Calculated properties

| formula | experiment | method | remark | φ$_{Bn}$ [eV] | φ$_{Bp}$ [eV] |
|---|---|---|---|---|---|
| Cu(110)/SiC(110) (F$\bar{4}$3m) | Cu on SiC: Schottky barrier for electrons 1.3 eV (300 K, n-type; average where reported values spread); Cu on SiC (6H): Schottky barrier for holes 1.39 eV (300 K, p-type, C-V) | r2SCAN+rVV10 with HSE06 band edges | this method failed a lab check: a barrier's change between two metals on one substrate | 0.748 | 1.48 |